crystal & space group & system & functional & remark & result \\
\hline
CoNiSi4 & R-3m & (11-20) face, 7.5 Å slab & PBE & doubtful: it includes the strain energy of another functional's geometry & surface energy 1.48 J/m² \\
Sn2Si3Ge5 & Cm & In substituting for Sn (site 2 of 2), 1 in 6 & r2SCAN & - & density of states within about 0.4 eV of the Fermi level 0.091 states/eV per atom \\
YCo3B2 & P6/mmm & neutral point defect Co_B, 36-atom supercell, referenced to the pure elements & PBE & - & formation energy 2.23 eV \\
omega-phase Ti & - & (11-20) face, 4.5 Å slab & PBE & - & density of states within about 0.2 eV of the Fermi level 2.245 states/eV per atom \\
TiNbO4 & I-4m2 & (100) surface, 5.9 Å film & PBEsol & doubtful: it includes the strain energy of another functional's geometry & surface energy 0.77 J/m² \\
Al4AsP3 & P-43m & - & revPBE+D3(BJ) & - & formation energy -0.48 eV per atom \\
r-BN & R3m & nanosheet, 4 monolayers & rev-vdW-DF2 & - & hole mass (harmonic mean over directions) 1.067 m_e \\
Rb2MnS2 & Ibam & neutral point defect V_Mn, 30-atom supercell, referenced to the pure elements & r²SCAN+rVV10 & not the ground state; doubtful: it includes the strain energy of another functional's geometry & formation energy 2.91 eV \\